DFT results

Ag2HgGeS2Se2 in Fmm2, (110) surface, 14.4 Å film by HSE06 → VBM depth below vacuum 6.51 eV
CaNi4Sb2 in P4_2/mnm, neutral point defect Vac_Ni, vs. pure elements, 28 atoms/cell by SOGGA11 (remark: doubtful: it includes the strain energy of another functional's geometry) → energy of formation 0.67 eV
SnSi7Ge8 in P-42m, neutral point defect Vac_Si (site 4 of 4), vs. pure elements, 32 atoms/cell by PBEsol → energy of formation 2.37 eV
Ag2CdSiSe4 in I-42m, point defect Sb_Cd, 1 out of 4 by MACE-MPA-0+D3(BJ) (machine-learned potential) → energy of substitution 1.71 eV